DFT results

[DFT (r2SCAN)] GaAlAg2Se2Te2 [C2, No. 5] (remark: doubtful: it includes the strain energy of another functional's geometry): energy of mixing from AgAlSeTe and AgGaSeTe in the I212121 structure = 0.944 meV/atom